Simulation summary

Compound & Space group & Case & Method & Remark & Result \\
\hline
Cs2VOF5(100) slab & I4mm, no. 107 & 9.3 Å thin film & HSE06 & - & ionization potential 9.02 eV \\
La8Rh5Co & I-4, no. 82 & Ag_Rh (site 1 of 2), substituted fraction x = 1/10 & PET-OMat-S (machine-learned potential) & - & substitution energy E_sub 1.10 eV \\
Hf2ZrN2 & R3m, no. 160 & H_N (next to 3 Hf and 3 Zr), substituted fraction x = 1/14 & r2SCAN & - & density of states within about 0.4 eV of the Fermi energy 0.388 states/eV per atom \\
Cs6AgAuO2 & P-6m2, no. 187 & - & SevenNet-l3i5+D3(BJ) (machine-learned potential) & - & max. Γ phonon freq. (computed cell) 246.0 cm-1; excess enthalpy over a mechanical mixture of P63/mmc Cs3AuO and P63/mmc Cs3AgO 0.293 meV atom⁻¹ \\
ZrMoN(100) slab & P4/nmm, no. 129 & 4.8 Å thin film & SCAN+rVV10 & doubtful: it includes the strain energy of another functional's geometry & surface energy σ 3.35 J/m² \\
NbVO5 & P21/m & (010) surface, 7.4 Å film & HISS & - & calculated minimum vertical band gap 4.313 eV \\
Ca2LaGa6(10-10) slab & P6/mmm, no. 191 & 19.1 Å thin film & HSE06 & - & work function φ 4.17 eV \\
Ba2In2Bi2P & C2/m & - & PET-OMAD-S (machine-learned potential) & - & shear modulus (VRH average) 15.17 GPa; Hill Young's modulus EH 39.37 GPa; isotropic Poisson ratio (VRH) 0.297; polycrystalline longitudinal sound velocity 2.734 km s⁻¹; polycrystalline shear wave velocity 1.468 km s⁻¹; Debye characteristic temperature from elastic data 153.5 K \\